First-principles data

PBEsol run on hexagonal Ru₇Co [P-6m2] finished: bulk modulus = 328 GPa
PET-OMat-S (machine-learned potential) run on orthorhombic VFe₂Sn₂Pb [Cmmm] finished: bulk modulus = 84 GPa
PBEsol run on Pt2CuIn [I4/mmm] finished: bulk modulus = 198 GPa
r2SCAN run on tetragonal Sc₄AlInSi₄ [P4/m] finished: bulk modulus = 101 GPa
MACE-MPA-0 (machine-learned potential) run on orthorhombic Nb₂CoIr [Pmn2₁] (remark: doubtful: it relaxed to a cell whose proportions differ from the given one's by over 8%) finished: bulk modulus = 214 GPa
PET-OMat-S (machine-learned potential) run on trigonal PdNi₂ [P-3m1] finished: bulk modulus = 187 GPa
PET-OMAD-S+D3(BJ) (machine-learned potential) run on trigonal Cd₈TeSe₄S₃ [P3m1] finished: bulk modulus = 57 GPa
PET-OMat-S (machine-learned potential) run on hexagonal Sc₄GeN₃ [P6₃/mmc] finished: bulk modulus = 144 GPa
PBEsol run on RhPtGe2 [Pmn21] finished: bulk modulus = 177 GPa
PET-OMat-S+D3(BJ) (machine-learned potential) run on trigonal Bi₂STeCl₂ [P3m1] finished: bulk modulus = 23 GPa
SevenNet-0 (machine-learned potential) run on cubic ZrTiMoPd [F-43m] finished: bulk modulus = 160 GPa
r2SCAN run on KNa2Au3P2 [R-3m] finished: bulk modulus = 35 GPa
HSE06 run on orthorhombic GaAl₃SbPAs₂ [Amm2] finished: bulk modulus = 72 GPa
MACE-MPA-0 (machine-learned potential) run on orthorhombic Fe₂Co₂Pd₄AsP₃ [Fmm2] finished: bulk modulus = 175 GPa
PET-OMAD-S (machine-learned potential) run on tetragonal Mg₂CdHgTe₄ [I-4] finished: bulk modulus = 38 GPa
PBEsol run on tetragonal Mg₂Ru₂Sn [P4/mbm] finished: bulk modulus = 106 GPa
PBEsol+D3 run on tetragonal Rb₂InBr₅ [P4/mmm] finished: bulk modulus = 18 GPa
MACE-MPA-0 (machine-learned potential) run on Sc6InGaAl4N12 [Cm] finished: bulk modulus = 151 GPa
r2SCAN run on CaBi2O4 [C2/m] finished: bulk modulus = 52 GPa
PBEsol run on CaAg2Ga2 [P4/nmm] finished: bulk modulus = 67 GPa
GFN1-xTB (tight binding) run on monoclinic Ga₃Al₂P₂As₃ [C2] finished: bulk modulus = 64 GPa
PET-OMat-S (machine-learned potential) run on K2Rb2CdP2 [R3m] finished: bulk modulus = 15 GPa
MACE-MPA-0 (machine-learned potential) run on triclinic Mg₂AgPd₃Al₄ [P1] finished: bulk modulus = 78 GPa
PBEsol run on tetragonal Sr₂PbSnO [P4/mmm] finished: bulk modulus = 52 GPa
PET-OMAD-S+D3(BJ) (machine-learned potential) run on monoclinic Ge₃C₅ [Cm] finished: bulk modulus = 207 GPa
PET-OMAD-S+D3(BJ) (machine-learned potential) run on Zn5CdBe2S4Te4 [Cm] finished: bulk modulus = 65 GPa
HSE06 run on monoclinic Al₂Si₂S₅O [Cm] finished: bulk modulus = 84 GPa
rVV10 run on monoclinic Hf₂TaSe₄Te₂ [C2/m] finished: bulk modulus = 31 GPa
PBEsol run on cubic HoOH [F-43m] (remark: doubtful) finished: bulk modulus = 91 GPa
EAM (force field) run on orthorhombic CoPdPt₃Ni₄ [Fmm2] finished: bulk modulus = 205 GPa
vdW-DF-C09 run on Ba2Sr2Se3Te [I4/mmm] finished: bulk modulus = 43 GPa
PET-OMat-S (machine-learned potential) run on rhombohedral Cd₄HgSe₂Te₃ [R3m] finished: bulk modulus = 37 GPa